First-principles data

Compound; Space group; Functional; Result
BaCa4Mg2; Cmmm; DFT-r2SCAN; "magnitude of the Mg quadrupole coupling constant 4.28 MHz; Mg NQR frequency ν_NQR (highest line) 1.28 MHz"
BaSr2As2; P-3m1; r²SCAN+rVV10; "magnitude of the Sr quadrupole coupling constant 26.9 MHz; Sr NQR frequency ν_NQR (highest line) 4.49 MHz; V_zz at the As nucleus 1.93 ×10²¹ V/m²; asymmetry parameter of the electric field gradient at As 0.00; magnitude of the As quadrupole coupling constant 14.5 MHz; As NQR frequency ν_NQR (highest line) 7.26 MHz"
BaCa2YPd; P4/mmm, No. 123; DFT-r2SCAN; "magnitude of the Ca quadrupole coupling constant 5.17 MHz; Ca NQR frequency ν_NQR (highest line) 1.11 MHz; V_zz at the Y nucleus -8.72 ×10²¹ V/m²; asymmetry parameter of the electric field gradient at Y 0.00; V_zz at the Pd nucleus 15.2 ×10²¹ V/m²; asymmetry parameter of the electric field gradient at Pd 0.00"
InMoO4; C2/c, No. 15; r²SCAN+U; "magnitude of the Mo quadrupole coupling constant 1.71 MHz; Mo NQR frequency ν_NQR (highest line) 0.492 MHz"
I-copper(I) tetrathiomolybdate; -; r²SCAN+rVV10; "magnitude of the Mo quadrupole coupling constant 1.76 MHz; Mo NQR frequency ν_NQR (highest line) 0.527 MHz; V_zz at the S nucleus 3.42 ×10²¹ V/m²; asymmetry parameter of the electric field gradient at S 0.90; magnitude of the S quadrupole coupling constant 5.74 MHz; S NQR frequency ν_NQR (highest line) 3.24 MHz"
Mg2PdZnGa; P21/m, No. 11; DFT-r2SCAN; "magnitude of the Zn quadrupole coupling constant 12.4 MHz; Zn NQR frequency ν_NQR (highest line) 3.68 MHz; V_zz at the Ga nucleus 6.86 ×10²¹ V/m²; asymmetry parameter of the electric field gradient at Ga 0.29; magnitude of the Ga quadrupole coupling constant 28.4 MHz; Ga NQR frequency ν_NQR (highest line) 14.4 MHz"
SrNi4Sn2; I4/mcm, No. 140; DFT-r2SCAN; "magnitude of the Ni quadrupole coupling constant 6.93 MHz; Ni NQR frequency ν_NQR (highest line) 3.63 MHz; V_zz at the Sn nucleus 9.99 ×10²¹ V/m²; asymmetry parameter of the electric field gradient at Sn 0.63"
alpha-magnesium silver antimonide; -; DFT-r2SCAN; "magnitude of the Sb quadrupole coupling constant 89.5 MHz; Sb NQR frequency ν_NQR (highest line) 26.6 MHz"
MgAu8In2; Immm, No. 71; DFT-r2SCAN; "magnitude of the In quadrupole coupling constant 134 MHz; In NQR frequency ν_NQR (highest line) 22.3 MHz"
V2MoSe6; C2/m, No. 12; r²SCAN+rVV10; "magnitude of the Mo quadrupole coupling constant 5.09 MHz; Mo NQR frequency ν_NQR (highest line) 1.47 MHz"
scheelite-type caesium pertechnetate; -; DFT-r2SCAN; "magnitude of the Tc quadrupole coupling constant 2.37 MHz; Tc NQR frequency ν_NQR (highest line) 0.395 MHz; V_zz at the O nucleus 3.32 ×10²¹ V/m²; asymmetry parameter of the electric field gradient at O 0.07; magnitude of the O quadrupole coupling constant 2.05 MHz; O NQR frequency ν_NQR (highest line) 0.616 MHz"
Ba3MgRu2O9; P-3m1; DFT-r2SCAN; "magnitude of the Ru quadrupole coupling constant 6.90 MHz; Ru NQR frequency ν_NQR (highest line) 2.07 MHz"
C6H18I2N2; P21/c; r²SCAN+rVV10; "magnitude of the I quadrupole coupling constant 137 MHz; I NQR frequency ν_NQR (highest line) 39.6 MHz"
K2InGaBr4; P2/m; r²SCAN+rVV10; "magnitude of the Ga quadrupole coupling constant 0.506 MHz; Ga NQR frequency ν_NQR (highest line) 0.254 MHz"
RbAuS; Cmcm, No. 63; r²SCAN+rVV10; "magnitude of the S quadrupole coupling constant 20.2 MHz; S NQR frequency ν_NQR (highest line) 10.2 MHz"
GaCrF6; R-3, No. 148; r²SCAN+U; "magnitude of the Cr quadrupole coupling constant 0.941 MHz; Cr NQR frequency ν_NQR (highest line) 0.470 MHz; V_zz at the F nucleus 13.8 ×10²¹ V/m²; asymmetry parameter of the electric field gradient at F 0.27"